Calculated properties

Calculations on an inhibitor layer of (tert-butyl)(dimethylamino)dimethylsilane (bound by SiMe2(tBu)(NMe2) → SiC8H20N* + ½ H2) on W (110), bare (A = 1.48 nm² per cell) with optB88-vdW//r²SCAN+rVV10 (remark: r2SCAN+rVV10 missed its lab check on layers' densities and losses; its electronic state is in doubt) yield a θ_sat, until sites run out or further molecules gain over 0.9 eV less than the first of 2.0 molecules per nm².
With transition-state theory on rev-vdW-DF2//r²SCAN+rVV10, we obtain for the reaction [C6H5O3P]H* + Ru(EtCp)2 → [C6H5O3P]Ru(EtCp)* + EtCpH (Ru(EtCp)2 = bis(ethylcyclopentadienyl)ruthenium) at a full inhibitor layer of phenylphosphonic acid (bound by PhPO3H2 → PC6H6O3* + ½ H2; 1.9 per nm²) on Ru (0001), bare (lateral cell area 1.57 nm², under 10 Pa of gas) (remark: not checked against measurements; from a constrained structure, not a true saddle; with estimated vibrations) an Arrhenius activation energy at 250 °C, relative to the adsorbed state of 0.79 eV, a common logarithm of the forward reaction rate coefficient (per second, from the adsorbed state) at 250 °C of 5.2, a decadic logarithm of the reverse reaction rate constant, k in s⁻¹, at 250 °C of 8.8 and a log10 of the one-way (forward) rate per site in s⁻¹ at 250 °C, with no reverse reaction of 0.0.